Simulation summary

At the rev-vdW-DF2 level, Mo2 Re1 Te8 Ti1 (P6̄m2) (under an applied pressure of 1 GPa) shows a density of states within about 0.4 eV of the Fermi level of 0.435 states/eV per atom.